Calculations on Al on Zn's site next to a vacancy of S in zinc-blende ZnS in F-43m (charge -1) with DFT (r2SCAN) yield a mean QTAIM charge q(S) of 2 atoms 4.1 Å from the centre of the defect of -0.94 e, a QTAIM charge of a single S atom 4.4 Å away from the defect centre of -0.94 e, a mean QTAIM charge q(S) of 2 atoms 4.8 Å from the centre of the defect of -0.94 e and a QTAIM charge of a single Zn atom 5.3 Å away from the defect centre of 0.93 e.
Calculations on interstitial S in Ru in P63/mmc (most stable site, S next to 6 Ru) with DFT (r2SCAN) yield a S Bader charge of -0.49 e and a volume of the S atom's Bader basin of 10.2 Å3.
Calculations on the Li_{i}–S_{O} complex in beta-Ga2O3 in C2/m (charge +1, on the O site with 3 Ga at 1.84 to 1.94 Å, atom: S with 3 Ga at 2.17 to 2.29 Å and 1 O at 2.81 Å, part of the defect) with DFT (r2SCAN) yield a S Bader charge q (ground state) of -0.97 e.
With r²SCAN on r²SCAN+rVV10 geometries, we obtain for an S atom (bonded to 2 H, and to Si of the surface) of intact adsorbed H2S on clean β-Si3N4(10-10) surface (θ = 0.76 nm⁻²) (remark: less sure, as electrons probably drifted into a level that the hole pulls down) a Bader charge on core-ionised S, counting the hole's positive charge of -0.13 e and a gain in QTAIM electron population of the adsorbate due to the core hole (exaggerates the charge transfer) of 0.29.
Calculations on the Se_{S}–Re_{Mo} complex in molybdenite (MoS2) in P63/mmc (2H stacking, cell parameters taken from experiment, defect charge +1) with DFT (r2SCAN) yield a mean QTAIM charge q(S) of 3 atoms 2.5 Å from the centre of the defect of -0.56 e, a mean QTAIM charge q(Mo) of 2 atoms 2.6 Å from the centre of the defect of 1.22 e, a 2-atom average QTAIM charge for the lower-valued of 2 kinds of S site 3.4 Å from the defect centre of -0.61 e, an average Bader charge of 2 S atoms 3.4 Å from the defect center (higher-valued of 2 types at that distance) of -0.55 e, a mean QTAIM charge q(Mo) of 2 atoms 3.4 Å from the centre of the defect of 1.27 e and a mean QTAIM charge q(Mo) of 2 atoms 4.1 Å from the centre of the defect of 1.27 e.
Calculations on S at a vacancy trap on the C sublattice of cubic TaC in Fm-3m (6 Ta and 12 C around the sulfur atom) with DFT (r2SCAN) yield a S Bader charge of -1.31 e and a volume of the S atom's Bader basin of 15.8 Å3.
With RPBE, we obtain for the S_{i} defect in hexagonal Co in P63/mmc (FM state, most stable position, S 7-fold coordinated to Co) a S Bader charge of -0.70 e, a volume of the S atom's Bader basin of 11.8 Å3, an atomic magnetic moment of sulfur of 0.01 Bohr magnetons and a total magnetic moment difference M_defect − M_perfect of -2.9 Bohr magnetons.